DFT (r2SCAN) predicts that hexagonal Hf-Ir-Pd-Al compound Hf3IrPd2Al3 in #189 has a CIE L* of 80, a color coordinate a* of -1, a color parameter b* of 10 and a chroma in the CIE L*a*b* colour space of 10. DFT (r2SCAN) gives tetragonal Y-Fe compound YFe2 in #141 a magnetic moment on the yttrium atom of -0.53 μB and a magnetic moment on the iron atom of 2.59 μB. Experimentally, YFe2 (cubic, Fd-3m) has an ordered moment of 1.77 μB (for Fe, from net magnetization and neutron Y moment).